Crystal & Space group & System & Method & Cell volume per atom [Å³ per atom] \\
\hline
NbCrN2 & P-6m2 & - & r2SCAN & 10 \\
AlAuPt$_{10}$P$_{2}$ & Pmmm, No. 47 & +0.75% biaxial strain in the (001) plane & MACE-MPA-0 (machine-learned potential) & 16 \\
GaBN$_{2}$ & P3m1, No. 156 & +1.6% biaxial strain in the (0001) plane & PBEsol & 9 \\
Ga$_{2}$Hg$_{2}$Se$_{3}$Te & P3m1, No. 156 & - & PBE+D3(BJ) & 25 \\
Al3SbAs2O12 & C2 & - & r2SCAN & 14 \\
AlMg$_{3}$ & Pm-3m, No. 221 & - & PBEsol & 21 \\
Mn$_{3}$MoGe$_{4}$ & R3, No. 146 & - & MACE-MPA-0 (machine-learned potential) & 14 \\
ZrWMo2N4 & P-3m1 & - & PET-OMat-S (machine-learned potential) & 11 \\
Y$_{3}$GaN$_{4}$ & P-43m, No. 215 & - & AM05 & 16 \\
zinc-blende SiGe & F-43m, No. 216 & - & r2SCAN & 21 \\
SnZnPb$_{3}$S$_{5}$ & I4mm, No. 107 & at 2 GPa & PBEsol & 23 \\
Mo$_{4}$S$_{3}$Se$_{5}$ & P3m1, No. 156 & P3m1 order with 30% unlike pairs & PBE+D3(BJ) & 19 \\